| Formula | Case | Theory | Remark | Result |
|---|---|---|---|---|
| oxygen at an interfacial interstitial position in the NiSi0.5Ge0.5(010)/Si0.5Ge0.5(001) contact | sheet concentration of 1.62×10¹⁴ atoms/cm² | r²SCAN | another sort of site lies lower; an idealized interface; this method failed its lab check | energy difference, bulk interstitial in Si0.5Ge0.5 minus principal interface site 0.38 eV; interstitial site energy at the interface, referenced to the main interface site 0.00 eV; energy difference, bulk interstitial in NiSi0.5Ge0.5 minus principal interface site 2.77 eV; relative energy (Ni site in bulk-like NiSi0.5Ge0.5 vs. main interface site) 1.40 eV |
| B in place of Ge or Si at the interface of SiO2 on Si0.5Ge0.5(001) | 1.62×10¹⁴ per cm² | r²SCAN | energies inside the insulator are largely the cost of charging the slab; an idealized interface; this method failed its lab check | relative energy (Si site in bulk-like Si0.5Ge0.5 vs. main interface site) 0.27 eV; relative energy (Ge site in bulk-like Si0.5Ge0.5 vs. main interface site) 0.29 eV; energy change on moving the dopant from the main interface site to the Ge site in the sixth atomic layer on the Si0.5Ge0.5 side 0.29 eV; E(Si site, Si0.5Ge0.5 atomic layer 3) − E(main interface site) 0.26 eV; energy for Si-site substitution in the second Si0.5Ge0.5 atomic layer with respect to the main interfacial site 0.07 eV; energy for Ge-site substitution in the second Si0.5Ge0.5 atomic layer with respect to the main interfacial site 0.00 eV |